Simulation summary

Task: estimate the HSE result for neutral Al on the Cu site in AgAl3CuPt (Pmm2) (periodic cell with 24 atoms).
Answer: electronic density of states near the Fermi level (within about 0.4 eV) 0.327 states/eV per atom

Q: What does r²SCAN give for a N dopant on an O site (next to 5 Hf and 1 Zr) in Hf3OZr (P1) (substitution level 1/6)?
A: The electronic density of states near the Fermi level (within about 0.4 eV) is 0.549 states/eV per atom.

Task: estimate the HSE12s result for Nb3Ru5B2 (P4/mbm).
Answer: electronic density of states near the Fermi level (within about 0.4 eV) 0.150 states/eV per atom

Task: estimate the r²SCAN result for neutral Ge on the Ir site in Ge4IrRh3 (Pm) (periodic cell with 32 atoms).
Answer: electronic density of states near the Fermi level (within about 0.4 eV) 0.290 states/eV per atom

Q: What does r²SCAN give for a neutral Ni monovacancy (8-fold site) in Ni3Si4 (P-1) (periodic cell with 35 atoms)?
A: The electronic density of states near the Fermi level (within about 0.4 eV) is 0.310 states/eV per atom.

Task: estimate the MS-PBEl result for CaPd12Sn3 (P4/mmm).
Answer: electronic density of states near the Fermi level (within about 0.4 eV) 0.568 states/eV per atom

Task: estimate the r2SCAN+SOC result for a Ga dopant on an Al site (site 2 of 2) in Al3Ru8Ti5 (P2/m) (substitution level 1/6).
Answer: electronic density of states near the Fermi level (within about 0.4 eV) 0.407 states/eV per atom

Task: estimate the r²SCAN result for a Fe dopant on an Al site (next to 6 Al and 6 Nb) in Al5Nb3 (P4/mmm) (substitution level 1/20).
Answer: electronic density of states near the Fermi level (within about 0.4 eV) 0.401 states/eV per atom, spin polarisation near the Fermi level -9.26 % and maximum local spin moment 2.723 μB

Task: estimate the r2SCAN+D3(BJ)-ATM result for Cu2GaZr (Fm-3m).
Answer: electronic density of states near the Fermi level (within about 0.4 eV) 0.282 states/eV per atom

Q: What does GGA-PBEsol give for La6RhSn2 (P31m)?
A: The electronic density of states near the Fermi level (within about 0.4 eV) is 1.233 states/eV per atom.

Q: What does r2SCAN+SOC give for Sn substituting for Bi in Zr6FeBi2 (P31m) (1 in 6) (remark: doubtful: the cells may differ in a second way, such as a distortion that only some of them made, so their differences needn't come from the stated change)?
A: The electronic density of states near the Fermi level (within about 0.4 eV) is 0.874 states/eV per atom.

Task: estimate the r²SCAN result for Co2Mn3Te6 (R-3).
Answer: electronic density of states near the Fermi level (within about 0.4 eV) 0.368 states/eV per atom, spin polarisation near the Fermi level 66.78 % and maximum local spin moment 4.273 μB

Task: estimate the GGA-PBEsol result for a Be dopant on a Cu site in Al3Cu2 (P-3m1) (substitution level 1/12).
Answer: electronic density of states near the Fermi level (within about 0.4 eV) 0.282 states/eV per atom

Q: What does SOGGA give for a Bi dopant on a Sn site (site 3 of 3) in AuCu7Sn8 (P2/m) (substitution level 1/16)?
A: The electronic density of states near the Fermi level (within about 0.4 eV) is 0.343 states/eV per atom.

Q: What does vdW-DF-cx give for Ge3Y2 (C2/m)?
A: The electronic density of states near the Fermi level (within about 0.4 eV) is 0.378 states/eV per atom.

Task: estimate the r2SCAN+D3(BJ)-ATM result for a neutral Rh vacancy (site 1 of 3) in CaY2Rh9 (C2/m) (36-atom cell).
Answer: electronic density of states near the Fermi level (within about 0.4 eV) 0.935 states/eV per atom

Q: What does r²SCAN give for a neutral N interstitial in cubic Laves phase LaAl2 (Fd-3m) (24-atom cell)?
A: The electronic density of states near the Fermi level (within about 0.4 eV) is 0.517 states/eV per atom.

Q: What does HSE12s give for HfMoPt4Si6 (Pm)?
A: The electronic density of states near the Fermi level (within about 0.4 eV) is 0.224 states/eV per atom.

Q: What does v2-sregTM give for CLa6O5 (C2/m)?
A: The electronic density of states near the Fermi level (within about 0.4 eV) is 0.370 states/eV per atom.

Task: estimate the HSE result for a neutral Sc monovacancy (site 2 of 2) in AsSb3Sc6Se2 (C2/m) (periodic cell with 36 atoms).
Answer: electronic density of states near the Fermi level (within about 0.4 eV) 0.208 states/eV per atom

Task: estimate the r²SCAN result for AgAl12Cu3 (Fmmm).
Answer: electronic density of states near the Fermi level (within about 0.4 eV) 0.275 states/eV per atom

Task: estimate the r²SCAN result for MoRu12W3 (Pmm2).
Answer: electronic density of states near the Fermi level (within about 0.4 eV) 0.974 states/eV per atom

Task: estimate the GGA-PBEsol result for a neutral W vacancy in Ta3W (R-3m) (32-atom cell).
Answer: electronic density of states near the Fermi level (within about 0.4 eV) 1.066 states/eV per atom

Task: estimate the GGA-PBEsol result for a neutral Ga vacancy (5-fold site) in Sr2AgGa3Ge4 (P-4m2) (30-atom cell).
Answer: electronic density of states near the Fermi level (within about 0.4 eV) 0.354 states/eV per atom

Q: What does r²SCAN give for AgCo3Ti8 (P4/mmm)?
A: The electronic density of states near the Fermi level (within about 0.4 eV) is 0.741 states/eV per atom, the spin polarisation near the Fermi level is 4.48 % and the maximum local spin moment is 1.222 μB.

Task: estimate the r²SCAN result for a Co dopant on an Al site in AlC3Nb4 MAX phase (x_Co = 16.7%).
Answer: electronic density of states near the Fermi level (within about 0.4 eV) 0.291 states/eV per atom, spin polarisation near the Fermi level -16.13 %, net magnetic moment of the simulation cell (spin only) 2.076 μB and maximum local spin moment 2.077 μB

Task: estimate the OFR2 result for Cu3Au-type HfIr3 (remark: doubtful).
Answer: electronic density of states near the Fermi level (within about 0.4 eV) 0.708 states/eV per atom

Q: What does HSE12 give for CaCoGe2Pd (I-4m2)?
A: The electronic density of states near the Fermi level (within about 0.4 eV) is 0.314 states/eV per atom, the spin polarisation near the Fermi level is 4.59 % and the maximum local spin moment is 1.891 μB.

Task: estimate the r2SCAN+SOC result for a neutral Ca monovacancy in AlCa2Ge4Pt3 (P-4m2) (periodic cell with 30 atoms).
Answer: electronic density of states near the Fermi level (within about 0.4 eV) 0.429 states/eV per atom

Q: What does GGA-PBEsol give for Cd substituting for Y (next to 1 Sn and 5 Te) in Y4SnTe4 (C2/m) (8.33% Cd)?
A: The electronic density of states near the Fermi level (within about 0.4 eV) is 0.219 states/eV per atom.

Q: What does TM give for a neutral Ga-on-Mg antisite in Ca2Mg3Ga (R-3m) (24-atom cell)?
A: The electronic density of states near the Fermi level (within about 0.4 eV) is 0.586 states/eV per atom.

Q: What does HSE give for a neutral N interstitial in VSiSb (P4/nmm) (24-atom cell)?
A: The electronic density of states near the Fermi level (within about 0.4 eV) is 0.239 states/eV per atom.